First-principles data

According to RPBE ΔSCF on r2SCAN+rVV10 geometries, a surface Ta atom (bonded to 10 Ta, and to C and O of the adsorbate; 0.1 Å above the adsorbate-free surface's top heavy atom) beside intact adsorbed acetic acid on bare Ta(110) (coverage 0.81 per nm²) (remark: at best metastable, as a reacted form is lower) has a core-level Ta 4f7/2 binding energy (from the Fermi level, calibrated to one measured line) of 22.14 eV and a core-level Ta 4f7/2 binding-energy shift (relative to the substrate's own line) of 0.57 eV. According to RPBE ΔSCF on r2SCAN+rVV10 geometries, a surface Ta atom (bonded to 5 N, and to N of the adsorbate; 0.3 Å below the adsorbate-free surface's top heavy atom; Ta-N 2.21 to 2.48 Å, Ta-adsorbate N 1.99 Å; one of 2 alike) beside reacted W(NtBu)2(NMe2)2 (split into C10H24N3W (on N and Ta) and C2H6N (on Ta)) on distorted cubic TaN(100) without adsorbates (coverage 0.65 per nm²) (remark: its lab check passed, but had no case like this; the thin slab distorts; the surface is metastable, as it has a lower form; the slab is probably too thin, so it may be 0.4 eV off; its calibration, in a metal, may not carry over; other products may be lower) has a core-level Ta 4f7/2 binding energy (from the Fermi level, calibrated to one measured line) of 23.96 eV.